{"formula": "tungsten trioxide", "sg": "P213", "case": "(100)-oriented surface, on: cation", "xc": "r²SCAN+U", "remark": "with the H2O split", "E_ads (H2O, metal/metalloid ion site) [eV]": -1.20, "ΔΔE_ads(H2O − NH3) at a metal/metalloid ion site [eV]": 0.38}
{"formula": "barium dititanate", "sg": "C2", "case": "(001)-oriented surface", "xc": "DFT (r2SCAN)", "E_ads (H2O, metal/metalloid ion site) [eV]": -0.83, "E_ads (NH3, metal/metalloid ion site) [eV]": -0.71, "ΔΔE_ads(H2O − NH3) at a metal/metalloid ion site [eV]": -0.12}
{"formula": "LiNb3O8", "sg": "P21/c", "case": "(001) surface", "xc": "DFT (r2SCAN)", "E_ads (H2O, metal/metalloid ion site) [eV]": -1.36, "E_ads (CO, metal/metalloid ion site) [eV]": -0.38, "ΔΔE_ads(CO − H2O) at a metal/metalloid ion site [eV]": 0.98}
{"formula": "MnTi4O10", "sg": "I41/a", "case": "(211)-oriented surface, on: cation", "xc": "DFT (r2SCAN)", "E_ads (H2O, metal/metalloid ion site) [eV]": -1.02, "E_ads (NH3, metal/metalloid ion site) [eV]": -1.49, "ΔΔE_ads(H2O − NH3) at a metal/metalloid ion site [eV]": 0.47}